- H-saturated Si(110) (one H bonded to each top Si atom) after 0.8 HF per nm² have been adsorbed, 1.25 nm² slab cell: r²SCAN+rVV10 (remark: a rebuilt layer, which a real surface needn't reach; from a provisional projection) mean ICOHP per F–Si bond, added F with 1 Si neighbours -7.98 eV, mean F-Si bond order (ICOBI) for added F bonded to 1 Si 0.64